DFT results

a-InZnO (In:Zn = 5:1), In atom (bonded to 6 O at 2.09 to 2.62 Å), quenched sample no. 7, free of defects by r2SCAN with semicore states (remark: such values missed their lab check, which had only other elements; a learned potential made the glass) -> quadrupole coupling C_Q of ¹¹⁵In -306 MHz